| Compound | Space group | System | Theory | Remark | Result |
|---|---|---|---|---|---|
| single Mn adatom at a densely packed step edge of Au(100) | - | - | transition-state theory on PBEsol with r2SCAN+rVV10's prefactor | the same calculation in r2SCAN+rVV10 missed its lab check on barriers; the prefactor is assumed, and may be tenfold off | step-down rate per path via exchange with a step-edge atom at 25 °C 2.2e+07 s⁻¹; step-down rate per path via exchange with a step-edge atom at 100 °C 2.6e+08 s⁻¹; step-down rate per path via exchange with a step-edge atom at 250 °C 4.2e+09 s⁻¹; step-down rate per path via exchange with a step-edge atom at 400 °C 2e+10 s⁻¹ |
| NF3 adsorbed on bare Al(111) | - | coverage 0.91 per nm², intact | r2SCAN+rVV10 | at best metastable, as a reacted form is lower in r2SCAN+rVV10; some Bader basins are ill defined | sum of the net atomic Bader charges over the adsorbate -0.04 e |
| Sn-O bond breaking by HF2⁻(aq) in SnO modeled as a Sn(OH)-OSnOH cluster | - | plus 3 explicit H2O, etchant conc. 1 M, route beginning with attachment of the incoming group to the metal | ωB97M-V/C-PCM//B3LYP-D4 | this method missed its lab check; includes the metal's uptake of water; the metal may hold too few waters; forms with a further bridge, which can be much lower, were left out | Gibbs free energy of association of the separated reactants into the reactant complex at 25 °C -83.1 kJ/mol; free energy of TS1 (Sn–F formation with H transfer) relative to the isolated reactants at 25 °C -82.3 kJ/mol; Gibbs free energy at 25 °C of intermediate Int1 (after the metal binds a new ligand other than water, before bond cleavage) referenced to the infinitely separated reactants -98.4 kJ/mol; free energy of the second transition state with respect to the isolated reactants, Sn–F bond making and Sn–O bond breaking, 25 °C -88.0 kJ/mol; free energy of intermediate 2, with the bond unbroken and a new non-aqua ligand on the metal centre, relative to the isolated reactants at 25 °C -134.9 kJ/mol; Gibbs free energy change from the separated reactants to the product complex at 25 °C -109.8 kJ/mol |
| homogeneous gas-phase step Al(N(CH3)2)3 + O ⟶ OH + Al(CH3NCH2)(N(CH3)2)2 | - | - | transition-state theory with Eckart tunneling on PW6B95-D3(BJ)//ωB97X-D3(BJ) | in ωB97M-V at 300 °C it's limited by collisions, so only an upper bound; overstated, as the saddle lies below the reactants; the pair may be trapped as a complex | log₁₀ of the rate coefficient in cm³ molecule⁻¹ s⁻¹ at 100 °C in the high-pressure limit -9.2; log₁₀ of the rate coefficient in cm³ molecule⁻¹ s⁻¹ at 200 °C in the high-pressure limit -9.2; log₁₀ of the rate coefficient in cm³ molecule⁻¹ s⁻¹ at 300 °C in the high-pressure limit -9.1; log₁₀ of the rate coefficient in cm³ molecule⁻¹ s⁻¹ at 400 °C in the high-pressure limit -9.1 |
| bare θ-TaN(0001), ending in Ta | - | surface Ta atom (bonded to 3 N, and to 2 F of the adsorbate; 0.1 Å above the adsorbate-free surface's top heavy atom) beside reacted MoF6 (split into F4Mo (on Ta) and 2 × F (on Ta)), at a coverage of 1.12/nm² | r2SCAN ΔSCF on r2SCAN+rVV10 geometries | its lab check passed, but had no case like this; the surface is metastable, as it has a lower form; other products may be lower | Ta 4f7/2 core-level shift with respect to the substrate line -0.24 eV; Ta 4f7/2 core-level shift excluding final-state screening, relative to the same line of the substrate 0.13 eV; final-state contribution to the Ta 4f7/2 core-level shift relative to the substrate peak -0.37 eV |
| amorphous InGaZnO4 slab bearing 6.9 OH per square nanometer of surface | - | band of the bend of OH bonded to two Zn (mixed with the Mo-O stretch of O bonded to Ga and Mo; one mode per cell) at the reacting site before the step O-H* + O-MoO2Cl* → (O)2MoO2* + HCl (earlier: MoO2Cl2 binds at O-H and loses Cl as HCl), slab model with a cell area of 1.2 nm² | PBEsol | not checked against measurements; one small patch, and a learned potential made the glass; rough, from few k-points | IIR per cell (in-plane, x + y) 400 km/mol |
| HfO2 | Pca21 | Y on Hf's site, charge 0, spin 1/2, about C1 symmetry, nucleus: Y with 7 O at 2.15 to 2.43 Å, part of the defect, 4.67 Å from the atom with the most spin | DD-PBE0 on HSE06 geometries | a lower, rearranged state exists; the defect's images may have set the spin's place; the electron may be partly the host's own; the isotropic part lacks core polarization | A_iso(⁸⁹Y) -2.57 MHz; A_dip(⁸⁹Y) (A∥ = A_iso + 2A_dip) -1.67 MHz |
| wurtzite-type AlN with beryllium substituted on 25% and titanium on 25% of the cation sites | - | cell relaxed to zero stress, single Al24Be12Ti12N48 SQS, all units switched together via the layered hexagonal phase | PBEsol | the same calculation in r2SCAN+rVV10 missed its lab check; real films switch at far lower fields | Ec,int from the path's maximum slope, forward direction 8.8 MV/cm; intrinsic coercive field from max. dE/dP along the path, backward switching 7.3 MV/cm |
| TiO2:Sb,Li (rutile, 3 Sb_Ti + 1 Li_Ti in 16 f.u.) | - | most stable of the configurations considered, sp. gr. C2, a ≤ b (ideal rutile axes), single domain at 0 K, cell fixed at its stress-free shape and volume | r2SCAN+rVV10 with PBEsol's Born charges and ε∞ | this method missed its lab check; the rutile cell can't hold a distortion that may lower it; undoped rutile TiO2 comes out much too soft | dielectric constant along b between fields of ±1 MV/cm 93.9; change in polarization along b on applying 1 MV/cm 8.23 μC/cm²; Wst (1 MV/cm, E ∥ b) 3.64 J/cm³ |
| amorphous Ga-Zn-O with Ga:Zn = 1:2 | - | Ga atom (bonded to 4 O; 3.93 Å from the defect) at an O vacancy (charge +2; the missing O was bonded to 1 Ga and 2 Zn; nearest metals Zn at 1.8 Å, Ga at 1.9 Å, Zn at 2.2 Å, Ga at 3.1 Å and Zn at 3.4 Å) | HSE06 on r2SCAN geometries | such values missed their lab check; a learned potential made the glass; includes a lasting rearrangement of the glass | C_Q(⁷¹Ga) 13.4 MHz |
| Ge(110) with a monolayer of H (one on each outermost Ge atom) | - | etch step (*Ge)(*GeH)2Ge(OH) + H2O(g) + NH3(g) → (*Ge)(*GeH)Ge(OH)2 + *GeH2 + NH3(g) (H2O breaking the Ge-Ge chain bond, with NH3 as the proton's relay), lateral cell size: 1.36 nm² | r2SCAN+rVV10 | its k-points omit Γ, so the gap may be too wide | vacuum-aligned HOMO level of the starting slab -5.13 eV; pre-reaction lowest unoccupied energy level of the slab with respect to vacuum -3.00 eV; E_HOMO of the reacted slab (E_vac = 0, any gas product removed) -5.10 eV |
| GaAlSb2 | P-4m2 | Sr on Ga's site, an ordered alloy, with the pure elements as reservoirs | rev-vdW-DF2 with HSE06 band edges | not converged with the cell's size; not checked against measurements | defect formation energy at mid-gap 0.43 eV; equilibrium charge state for a mid-gap Fermi level -1 e |